According to HSE03, V_N^× (site 2 of 6) in trigonal MoW5N6 (P3m1, no. 156) (48 atoms/cell) has a DOS near EF (about ±0.4 eV) of 0.585 states/eV per atom.

At the HSE06 level, Mn_Nb in cubic RhFe4Nb (F-43m, no. 216) (1 of 4 replaced) shows a DOS near EF (about ±0.4 eV) of 0.514 states/eV per atom, a spin polarization ratio near the Fermi energy of -28.04 %, a total magnetic moment per cell of 51.94 μ_B and a highest spin magnetic moment among all atomic sites of 4.239 μ_B.

According to optB88-vdW, Zn_Cu^× in rhombohedral AlZnCuBa (R3m, no. 160) (32 atoms/cell) has a DOS near EF (about ±0.4 eV) of 0.570 states/eV per atom.

At the vdW-DF2 level, In_Ir in hexagonal Ir3RuLa2 (P63/mmc, no. 194) (In doping level: 5.56%) shows a DOS near EF (about ±0.4 eV) of 0.717 states/eV per atom.

According to HSE06, S substituting for Sb in In4N2PSb (Amm2) (1 in 4) has a DOS near EF (about ±0.4 eV) of 0.082 states/eV per atom.

According to HSE06, Zn_Pt in filled skutterudite Pt4BaGe12 (1 of 8 replaced) has a DOS near EF (about ±0.4 eV) of 0.395 states/eV per atom.

At the optB88-vdW level, orthorhombic CuPt3Ca2As4 (C222, no. 21) shows a DOS near EF (about ±0.4 eV) of 0.353 states/eV per atom.

According to TASK, tetragonal Al4GaBa2Si3 (P-4m2, no. 115) (remark: doubtful) has a DOS near EF (about ±0.4 eV) of 0.259 states/eV per atom.